orthorhombic ScNiRh2B2 (Cccm)
functional: PET-OMat-S (machine-learned potential)
remark: doubtful: the cell and its end members may not have kept one structure
enthalpy of mixing ΔH_mix from the P6/mmm end members ScRh3B2 and ScNi3B2: 24.05 meV/atom